rock-salt HgS (Fm-3m), at 6 GPa / PBEsol+D3(BJ)+SOC / density of states within about 0.2 eV of the Fermi level: 0.412 states/eV per atom / mean Fermi velocity: 6.590 10⁵ m/s
PdAuAg6 (P4/mmm) / r²SCAN / density of states within about 0.2 eV of the Fermi level: 0.220 states/eV per atom
CoNiGeSi (P21), -1% biaxial strain in the (001) plane / GGA-PBE / density of states within about 0.2 eV of the Fermi level: 0.450 states/eV per atom / energy relative to the unstrained cell: 1.700 meV/atom / mean in-plane stress, positive in tension: -2.365 GPa
CoAg (R-3m), +1.5% uniaxial strain along [0001] / GGA-PBEsol / density of states within about 0.2 eV of the Fermi level: 1.114 states/eV per atom / mean Fermi velocity: 3.259 10⁵ m/s / spin polarisation near the Fermi level: -73.56 % / largest spin moment on one atom: 1.756 μB / energy relative to the unstrained cell: 1.839 meV/atom / uniaxial stress, positive in tension: 2.941 GPa
PdNiSi (Amm2) / r2SCAN+rVV10 / density of states within about 0.2 eV of the Fermi level: 0.239 states/eV per atom
In2AlGaN3As (Cm) / GGA-PBEsol / density of states within about 0.2 eV of the Fermi level: 0.115 states/eV per atom
IrNi3 (Pmm2) / GGA-PBE / density of states within about 0.2 eV of the Fermi level: 1.708 states/eV per atom / mean Fermi velocity: 1.830 10⁵ m/s / spin polarisation near the Fermi level: -36.63 % / largest spin moment on one atom: 0.676 μB
TiCr2Ge6 (C222), -4.5% biaxial strain in the (001) plane / r²SCAN (remark: doubtful) / density of states within about 0.2 eV of the Fermi level: 0.395 states/eV per atom / spin polarisation near the Fermi level: 18.03 % / energy relative to the unstrained cell: 50.41 meV/atom / mean in-plane stress, positive in tension: -13.58 GPa